Simulation summary

According to r²SCAN, hydrogen interstitial in low-density a-InGaZnO$_4$ with a density of 5.53 g cm⁻³ (-1 charge state, OH with O bonded to Zn×2 (1.94/2.12 Å) and In (2.32 Å), d(H···O) = 1.77 Å to the next O) (remark: a learned potential made the glass; this method's wavenumbers just missed their lab check) has a harmonic O–H stretch wavenumber of 3178 cm⁻¹, an O-H bond length of 0.995 angstrom and a Bader charge on H of 0.61 e.